FeSn2F6 (P21/c, #14) | r²SCAN+U shifted to the HSE06 gap | refractive index extrapolated to infinite wavelength 1.63 | ion-clamped dielectric constant 2.67 | real part of the complex refractive index at 589 nm 1.67 | long-wavelength Δn 0.020 | refractive-index anisotropy at 589 nm 0.024 | Abbe no. 26
A-type Pm2O3 | r²SCAN shifted to the HSE06 gap | refractive index extrapolated to infinite wavelength 2.02 | ion-clamped dielectric constant 4.08 | real part of the complex refractive index at 589 nm 2.06 | long-wavelength Δn 0.033 | refractive-index anisotropy at 589 nm 0.033 | Abbe no. 41
MoNF3 (P-1, #2) | r²SCAN+rVV10 shifted to the HSE06 gap | refractive index extrapolated to infinite wavelength 1.94 | ion-clamped dielectric constant 3.76 | real part of the complex refractive index at 589 nm 2.00 | long-wavelength Δn 0.304 | refractive-index anisotropy at 589 nm 0.355 | Abbe no. 19
Tb6RhBr10 (P-1, #2) | r²SCAN+rVV10 shifted to the HSE06 gap | refractive index extrapolated to infinite wavelength 2.80 | ion-clamped dielectric constant 7.86 | real part of the complex refractive index at 589 nm 2.02 | long-wavelength Δn 0.354 | refractive-index anisotropy at 589 nm 0.542 | photon energy at which the direct absorption coefficient reaches 1 μm⁻¹ 0.53 eV
FrTlF3 (Fm-3m) | r²SCAN shifted to the HSE06 gap | refractive index extrapolated to infinite wavelength 1.72 | ion-clamped dielectric constant 2.95 | real part of the complex refractive index at 589 nm 1.77 | Abbe no. 19 | photon energy at which the direct absorption coefficient reaches 1 μm⁻¹ 4.03 eV | calculated optical absorption onset relative to Eg 0.57 eV
VHSeS (R3m, #160) | r²SCAN+rVV10 shifted to the HSE06 gap | refractive index extrapolated to infinite wavelength 3.52 | ion-clamped dielectric constant 12.4 | real part of the complex refractive index at 589 nm 4.18 | long-wavelength Δn 0.542 | refractive-index anisotropy at 589 nm 0.892 | photon energy at which the direct absorption coefficient reaches 1 μm⁻¹ 2.41 eV
C16H28N2O10PtS4 (P-1, #2) | r²SCAN+rVV10 shifted to the HSE06 gap | refractive index extrapolated to infinite wavelength 1.86 | ion-clamped dielectric constant 3.44 | real part of the complex refractive index at 589 nm 2.10 | long-wavelength Δn 0.465 | refractive-index anisotropy at 589 nm 0.961 | photon energy at which the direct absorption coefficient reaches 1 μm⁻¹ 2.26 eV
Na4Y3ScS8 (R-3m, #166) | r²SCAN shifted to the HSE06 gap | refractive index extrapolated to infinite wavelength 2.23 | ion-clamped dielectric constant 4.98 | real part of the complex refractive index at 589 nm 2.35 | long-wavelength Δn 0.118 | refractive-index anisotropy at 589 nm 0.149 | Abbe no. 14
CeAc2N3 (Cmc21, #36) | r²SCAN shifted to the HSE06 gap | refractive index extrapolated to infinite wavelength 2.83 | ion-clamped dielectric constant 8.01 | real part of the complex refractive index at 589 nm 2.03 | long-wavelength Δn 0.011 | refractive-index anisotropy at 589 nm 0.107 | photon energy at which the direct absorption coefficient reaches 1 μm⁻¹ 1.19 eV
ZrTaVO6 (P42nm, #102) | r²SCAN+U shifted to the HSE06 gap | refractive index extrapolated to infinite wavelength 2.14 | ion-clamped dielectric constant 4.59 | real part of the complex refractive index at 589 nm 2.20 | long-wavelength Δn 0.086 | refractive-index anisotropy at 589 nm 0.088 | Abbe no. 25
RbB3O5 (P212121, #19) | r²SCAN shifted to the HSE06 gap | refractive index extrapolated to infinite wavelength 1.53 | ion-clamped dielectric constant 2.35 | real part of the complex refractive index at 589 nm 1.54 | long-wavelength Δn 0.059 | refractive-index anisotropy at 589 nm 0.061 | Abbe no. 84
Pb2MnSnCl8 (P2/m, #10) | r²SCAN+U+rVV10 shifted to the HSE06 gap | refractive index extrapolated to infinite wavelength 2.04 | ion-clamped dielectric constant 4.16 | real part of the complex refractive index at 589 nm 2.12 | long-wavelength Δn 0.050 | refractive-index anisotropy at 589 nm 0.049 | Abbe no. 17
layered perovskite Rb2NiF4 | r²SCAN+U shifted to the HSE06 gap | refractive index extrapolated to infinite wavelength 1.50 | ion-clamped dielectric constant 2.25 | real part of the complex refractive index at 589 nm 1.51 | long-wavelength Δn 0.002 | refractive-index anisotropy at 589 nm 0.003 | Abbe no. 78
FrAlTe2 (C2/c, #15) | r²SCAN+rVV10 shifted to the HSE06 gap | refractive index extrapolated to infinite wavelength 2.24 | ion-clamped dielectric constant 5.04 | real part of the complex refractive index at 589 nm 2.38 | long-wavelength Δn 0.127 | refractive-index anisotropy at 589 nm 0.147 | Abbe no. 12
FrBiS2 (R-3m, #166) | r²SCAN shifted to the HSE06 gap with spin–orbit coupling | refractive index extrapolated to infinite wavelength 2.87 | ion-clamped dielectric constant 8.24 | real part of the complex refractive index at 589 nm 3.57 | long-wavelength Δn 0.243 | refractive-index anisotropy at 589 nm 0.565 | photon energy at which the direct absorption coefficient reaches 1 μm⁻¹ 1.84 eV
MgCdO2 (I-42d, #122) | r²SCAN shifted to the HSE06 gap | refractive index extrapolated to infinite wavelength 1.89 | ion-clamped dielectric constant 3.57 | real part of the complex refractive index at 589 nm 1.98 | long-wavelength Δn 0.013 | refractive-index anisotropy at 589 nm 0.003 | photon energy at which the direct absorption coefficient reaches 1 μm⁻¹ 2.69 eV
RbBS3 (P21/c, #14) | r²SCAN shifted to the HSE06 gap | refractive index extrapolated to infinite wavelength 2.00 | ion-clamped dielectric constant 4.02 | real part of the complex refractive index at 589 nm 2.06 | long-wavelength Δn 0.255 | refractive-index anisotropy at 589 nm 0.295 | Abbe no. 23
Rb3SmTm2Te6 (C2/m, #12) | r²SCAN+rVV10 shifted to the HSE06 gap | refractive index extrapolated to infinite wavelength 2.47 | ion-clamped dielectric constant 6.09 | real part of the complex refractive index at 589 nm 2.75 | long-wavelength Δn 0.152 | refractive-index anisotropy at 589 nm 0.270 | photon energy at which the direct absorption coefficient reaches 1 μm⁻¹ 2.90 eV
Tl2Ba4O6(CO3) (Cm) | r²SCAN shifted to the HSE06 gap | refractive index extrapolated to infinite wavelength 1.97 | ion-clamped dielectric constant 3.89 | real part of the complex refractive index at 589 nm 2.04 | long-wavelength Δn 0.065 | refractive-index anisotropy at 589 nm 0.057 | Abbe no. 18
BaSrYWO6 (P2) | r²SCAN+U shifted to the HSE06 gap | refractive index extrapolated to infinite wavelength 2.21 | ion-clamped dielectric constant 4.86 | real part of the complex refractive index at 589 nm 1.88 | long-wavelength Δn 0.073 | refractive-index anisotropy at 589 nm 0.266 | photon energy at which the direct absorption coefficient reaches 1 μm⁻¹ 1.60 eV
CaTi(PO4)2 (C2/m, #12) | r²SCAN shifted to the HSE06 gap | refractive index extrapolated to infinite wavelength 1.81 | ion-clamped dielectric constant 3.27 | real part of the complex refractive index at 589 nm 1.85 | long-wavelength Δn 0.072 | refractive-index anisotropy at 589 nm 0.080 | Abbe no. 27
K2CO3 (P21/c) | r²SCAN shifted to the HSE06 gap | refractive index extrapolated to infinite wavelength 1.53 | ion-clamped dielectric constant 2.34 | real part of the complex refractive index at 589 nm 1.54 | long-wavelength Δn 0.102 | refractive-index anisotropy at 589 nm 0.108 | Abbe no. 68 [measured: refractive index = 1.531 (monoclinic, at 589 nm)]
ZnSn(SO4)2 (R-3) | r²SCAN shifted to the HSE06 gap | refractive index extrapolated to infinite wavelength 1.85 | ion-clamped dielectric constant 3.44 | real part of the complex refractive index at 589 nm 1.88 | long-wavelength Δn 0.030 | refractive-index anisotropy at 589 nm 0.032 | Abbe no. 42
CaPbMgCl6 (P-31c, #163) | r²SCAN shifted to the HSE06 gap with spin–orbit coupling | refractive index extrapolated to infinite wavelength 1.85 | ion-clamped dielectric constant 3.41 | real part of the complex refractive index at 589 nm 1.89 | long-wavelength Δn 0.019 | refractive-index anisotropy at 589 nm 0.020 | Abbe no. 24